DFT results

* ML PdS2 on a VS2 electrode: r²SCAN+rVV10 energy per unit area to separate the interface into unrelaxed slabs 0.325 J m⁻², vertical distance between the monolayer and the surface 2.98 Å, work function Φ of the contact 5.67 eV, sheet-induced vacuum level shift -0.183 eV
* P213 CoSi(100) on P42/mnm TiO2(100): r²SCAN+rVV10 minimum interfacial distance 1.78 Å, interfacial dipole energy -0.865 eV
* HfS2 (0001) [P-3m1] with a NiTe2 (0001) [P-3m1] overlayer: r²SCAN+rVV10 minimum interfacial distance 3.43 Å, interfacial dipole energy -0.558 eV
* amorphous SiO2/Zn interface: r²SCAN with HSE06 band edges (remark: a learned potential made the glass; doubtful) p-type barrier height 5.13 eV
* SiO2 (100) [P41212] with an AlInAs2 (112) [P-4m2] [zincblende (110)] overlayer: r²SCAN+rVV10 minimum interfacial distance 1.73 Å
* W0.25Mo0.75S2/PtSTe heterobilayer: r²SCAN+rVV10 with HSE06 band edges (remark: this method failed a lab check: barrier for holes) valence band offset of PtSTe with respect to W0.25Mo0.75S2 1.09 eV
* Ti2N (210) [P42/mnm] with a Na (110) [Im-3m] overlayer: r²SCAN+rVV10 work of separation (WoS) 1.19 J m⁻², minimum interfacial distance 2.53 Å, work function difference (Na minus Ti2N) -1.15 eV
* P63/mmc Ti2GaC(0001) on P63/mmc WS2(0001): r²SCAN+rVV10 (remark: this method failed a lab check: work of separation) work of separation (WoS) 2.91 J m⁻²